Computed values

a-SiO2 slab with 4.1 surface OH per nm², tetrakis(dimethylamido)molybdenum adsorbed on a full inhibitor layer of (dimethylamino)trimethylsilane (bound by SiMe3(NMe2) + H* → SiC3H9* + C2H7N; 2.8 per nm²), 1.45 nm² supercell / r²SCAN+rVV10 (remark: one patch of a glass that a learned potential made; the slab has a lower form) / closest H···H contact between the adsorbed molecule and the inhibitor layer 2.13 Å / elevation of the precursor's Mo above the highest non-hydrogen atom of the undisturbed layer 2.2 Å / net Bader charge of the adsorbed molecule 0.01 e
bare α-Al2O3(0001), reaction AlCl3* + NH3(g) → AlCl3(NH3)* at a top Al atom (originally bonded to 3 O), 1.37 nm² cell / r²SCAN+rVV10 (remark: not checked against measurements; a state may be metastable) / ligand uptake energy (negative = exothermic) 1.04 eV
amorphous TiO2 with 4.1 OH per nm², reaction O-H* + MoO2Cl2 → O-MoO2Cl* + HCl at a full inhibitor layer of acetic acid (bound by AcOH + OH* → C2H3O2* + H2O; 4.1 per nm²), less one molecule per cell,, 1.46 nm² cell, gas at 10 Pa / transition-state theory on rev-vdW-DF2//r²SCAN+rVV10 (remark: not checked against measurements; one patch of a glass that a learned potential made; with estimated vibrations) / log10 of the net rate per site in s⁻¹ at 250 °C, ignoring competing reactions 0.8 / log10 of the net rate per site in s⁻¹ at 400 °C, ignoring competing reactions 0.5 / log10 of the net rate per site in s⁻¹ at 550 °C, ignoring competing reactions 0.3
clean InP(110) with adsorbed HCl, molecularly adsorbed at 0.68 per nm² / HSE06-D3//r²SCAN+rVV10 (remark: the same calculation in r2SCAN+rVV10 missed its lab check; at best metastable, as a reacted form is lower in r2SCAN+rVV10) / E_ads (negative for stable adsorption) -0.38 eV
orthorhombic Hf0.5Zr0.5O2 between W(001) electrodes with 6.0 more O per nm², W atom (bonded to 4 O at 1.95 to 2.09 Å and 3 W at 2.67 to 3.29 Å; bonded to the added O; in the electrode's outer plane that the polarization points away from) at interstitial O (in the electrode's outer plane that the polarization points away from) in a stack / PBEsol ΔSCF on r²SCAN geometries (remark: atoms' shifts narrowly missed their lab check; one small model of the interface; the stack has a lower, rebuilt form) / W 4f CLS vs. the same atom with the defect absent 0.73 eV / initial-state contribution to the W 4f core-level shift relative to the same atom without the defect 0.73 eV / final-state component of the W 4f CLS vs. the same atom in the defect-free cell 0.00 eV
amorphous Si3N4 with 4.3 NH2 and 4.3 NH per 100 Å² of surface, reaction N-H* + Ru(tmm)(CO)3 → N-Ru(CO)3(tmm·H)* (Ru(tmm)(CO)3 = tricarbonyl(trimethylenemethane)ruthenium), cell footprint 1.16 nm², gas pressure set to 10 Pa / transition-state theory on r²SCAN+rVV10 (remark: this method missed its lab check on sticking probabilities; its edge-sharing tetrahedra may be unusually reactive; one patch of a glass that a learned potential made; the reference surface relaxed to a lower form; the saddle may be that of another motion; the slab has a lower form; with estimated vibrations) / log10 of the reverse rate constant in s⁻¹ at 250 °C 5.8
W (tungsten) in Im-3m, constant hydrostatic P = 8 GPa, tension ∥ [111], other σij relaxed, σ and ε referenced to the state under P alone / DFT-r2SCAN / true tensile stress at 1% strain 4.22 GPa / true tensile stress at 2.5% strain 9.76 GPa / true tensile stress at 5% strain 17.3 GPa / true tensile stress at 7.5% strain 23.8 GPa / true tensile stress at 10% strain 28.4 GPa / true tensile stress at 12.5% strain 32.9 GPa
one Zn atom on free-standing graphene with a trivacancy, where it lands / r²SCAN+rVV10 / atoms-in-molecules (AIM) charge on Zn 0.94 e / Hirshfeld magnetic moment of Zn 0.23 μ_B / M_tot 2 μ_B / distance of closest approach between Zn and C atoms 1.88 Å